DFT results

With r²SCAN, we obtain for tetragonal lanthanum orthoantimonate [I41/a] a theoretical band gap of 3.49 eV. With HSE, we obtain for In2GaB6 [R-3m] a theoretical band gap of 0.00 eV. Calculations on orthorhombic Hg3ZnSe4 [Amm2] (at 2 GPa) with LDA+U yield a theoretical band gap of 0.00 eV. With GW (G0W0@HSE06), we obtain for 1T-tin diselenide [P-3m1] (+3% biaxial strain parallel to (0001)) a theoretical band gap of 1.20 eV. Experimentally, unstrained SnSe2 (CdI2 type (C6), P-3m1) has a band gap of 1.0 eV (indirect). With HSE, we obtain for trigonal Sn2PtSe6 [P-31m] a theoretical band gap of 1.51 eV. With HSE, we obtain for orthorhombic dicopper tin trisulfide [Imm2] (+2% biaxial strain parallel to (001)) (remark: doubtful) a theoretical band gap of 0.55 eV. Calculations on monoclinic InGa3AsSb3 [Cm] (at 3 GPa) with HSE yield a theoretical band gap of 0.00 eV. Calculations on trigonal HfNbPtS6 [P3m1] with DFT-LDA yield a theoretical band gap of 0.00 eV.